First-principles data

## RuCo$_2$Ni$_2$ in R$\bar{3}$m, rhombohedral, -0.8% biaxial strain in the (0001) plane
HISS results
net magnetization: 1.44 μB/atom

## BaIrSiO$_6$ in P312, trigonal, -2% uniaxial strain along [11-20]
HSE06 results
net magnetization: 0.33 μB/atom